First-principles data

We ran DFT (PBEsol) on BeCoB₃ (space group Pmn2₁) and found that its volume is 7 Å³/atom.
When SnAgMg (space group F4̄3m) is calculated with r2SCAN+rVV10, the volume is 22 Å³/atom.
We ran r2SCAN meta-GGA on Y₅As₄Se (space group I4/m) and found that its volume is 25 Å³/atom.
We ran DFT (PBEsol) on OsW₂C (space group R3̄m) and found that its volume is 13 Å³/atom.